Calculated properties

| formula | space group | case | theory | remark | mixing energy [meV/atom] | interaction parameter [eV per shared site] | density [g/cm³] | volume above Vegard's law [%] |
|---|---|---|---|---|---|---|---|---|
| FeSn0.5Zr1.5 | I4/mcm | chemically disordered alloy | r²SCAN | The cell didn't keep the structure that is given, since it was strained by 8%, so its values are those of a distorted form | -133.9 | -1.071 | 7.36 | 0.5 |